- ZrTe2(010) surface (C2/m), 3.9 Å film: r²SCAN+SOC VBM depth below vacuum 5.16 eV
- GeSi3 (P-4m2): DFT (r2SCAN) average volume per atom 20.7 Å³/atom
- Y3AlN (Pm-3m), Sn substituting for Al, 1 in 8: OFR2 average DOS within approximately ±0.4 eV of the Fermi level 0.428 states/eV per atom
- CaYPt2 (P4/mmm): vdW-DF-C09 average DOS within approximately ±0.2 eV of the Fermi level 0.419 states/eV per atom, avg. Fermi velocity vF 7.465 10⁵ m/s